DFT results

According to r2SCAN, MnGa2O4 (space group Fd-3m) has a lowest Γ-point optical vibrational wavenumber of 136 1/cm.
At the r2SCAN+U level, Ba8V7O22 (space group R-3m, rhombohedral) shows a lowest Γ-point optical vibrational wavenumber of 27 1/cm.
At the r2SCAN+U level, CdNi2TeO6 (space group R3) shows a lowest Γ-point optical vibrational wavenumber of 116 1/cm.
At the r2SCAN+rVV10 level, CuCd2GaTe4 (space group I-42m, tetragonal) shows a lowest Γ-point optical vibrational wavenumber of 43 1/cm, a max. Gamma-point phonon frequency (incl. LO/TO splitting) of 206 1/cm and a Pekar factor 1/ε∞ − 1/ε_0 of 0.0226.